First-principles data

Q: What does HSE06-D3(BJ)//r²SCAN+rVV10 give for the reaction O-Ni(dmamp)* + H2O → O-Ni(OH)* + Hdmamp (co-reactant's ligand exchange; following O-H* + Ni(dmamp)2 → O-Ni(dmamp)* + Hdmamp; the grafted Ni is bonded to one O and one OH of the surface; dmamp = 1-dimethylamino-2-methyl-2-propoxo) on α-cristobalite SiO2(101) with 4.9 single silanols per nm² (1.63 nm² cell) (remark: r2SCAN+rVV10 missed its lab check on barriers; a lower path may exist; a spin crossing wasn't calculated; the reference surface isn't in its lowest form; the reference surface relaxed to a lower form)?
A: The activation barrier (from the adsorbed state) is 0.50 eV, the reverse barrier (from the adsorbed products) is 0.20 eV and the overall barrier (largest rise from any state to a later one, desorption included) is 1.61 eV.